First-principles data

When Ni<sub>6</sub>PdPt<sub>5</sub> (Immm, no. 71) is calculated with r²SCAN, the μ_0M_s is 0.57 T and the DOS spin polarization at E<sub>F</sub> is -65 %. We ran r²SCAN+rVV10 on VTe<sub>2</sub> (C2/m, no. 12) and found that its μ_0M_s is 0.21 T and its DOS spin polarization at E<sub>F</sub> is 45 %. When Ti<sub>4</sub>CrMn<sub>5</sub> (P4/mmm, no. 123) is calculated with r²SCAN, the μ_0M_s is 0.35 T and the DOS spin polarization at E<sub>F</sub> is -38 %. We ran r²SCAN on ZrMnAu<sub>4</sub> (P4/mmm, no. 123) and found that its μ_0M_s is 0.42 T and its DOS spin polarization at E<sub>F</sub> is 4 %.